With DFT-PBEsol, we obtain for a (010)-oriented surface of PtGe2 (Pnnm) (slab thickness = 12.4 Å) an average distance from each atom to its closest neighbor of 2.479 Å, a vertical distance between the film's topmost and bottommost nuclei of 10.71 Å and a shortest nearest-neighbor distance of 2.445 Å.
Calculations on a neutral As vacancy (site 1 of 6) in GaAlAs2 (P3m1) (48-atom cell) with DFT-PBEsol yield a mean radial displacement of the defect's first coordination shell (positive outward) of -0.227 Å and a maximum atomic displacement in the host lattice of 0.617 Å.
With SevenNet-0 (machine-learned potential), we obtain for LaNi2Si2 (I4/mmm) a volume per atom of 16.3 Å³/atom.
Calculations on InAlGaSbAs2 (C2) with DFT (r2SCAN) yield a volume per atom of 26.6 Å³/atom.
Calculations on RhIrO4 (Pmn2_1) with DFT-PBE yield a density of electronic states g(E) within roughly 0.4 eV on either side of the Fermi level of 0.512 states/eV per atom.
Calculations on a 2D slab of tetragonal BiOCl (P4/nmm) (1-layer slab) with HSE06@PBE yield a calculated band-gap energy of 3.78 eV. Experimentally, bulk BiOCl (P4/nmm) has a band gap of 3.3 eV.
With DFT-PBEsol, we obtain for the (100) surface of AgPt3Au2 (C2) (7.0 Å film) an E_surf of 1.37 J m⁻².
With DFT (r2SCAN), we obtain for a 2D slab of MgBr2 a CBM depth below vacuum of 2.78 eV.
With DFT-PBEsol, we obtain for a (010)-oriented surface of InGaAl2P4 (Cm) (slab thickness = 9.8 Å) an E_vac − E_VBM of 5.49 eV.
Calculations on a sheet of Cd2I3Cl (R-3m) (1 layer) with MS2 (remark: doubtful) yield a reciprocal of the direction-averaged inverse hole effective mass of 0.612 m₀.
Calculations on Mo3W3CoIr (R3) with SCAN yield a density of electronic states g(E) within roughly 0.4 eV on either side of the Fermi level of 0.945 states/eV per atom, a spin polarisation of the electronic states near the Fermi level of -6.06 % and a maximum local spin moment of 1.771 μ_B.
Calculations on a (100)-oriented surface of Pd2GeSi (Pmn2_1) (slab thickness = 6.9 Å) with SevenNet-l3i5 (machine-learned potential) yield an E_surf of 0.94 J m⁻².